DFT results

The oxygen–oxygen complex (Oᵢ–Oᵢ) in o-HfO₂ (space group No. 29) (ground-state configuration in each charge state) was studied in r2SCAN (remark: not checked against measurements), where its (2+/0) charge transition level above the VBM equals 0.19 eV, its rate of change with pressure of E_T − E_V for the (+2/0) level equals -15 meV/GPa and its pressure coefficient of the depth of the (+2/0) charge transition level below the conduction band edge equals 26 meV/GPa.